According to DFT (r2SCAN), trigonal Cs24Pr8Sb15O45(BO3) [P3m1] has an atomic volume of 23.2 Å3/atom.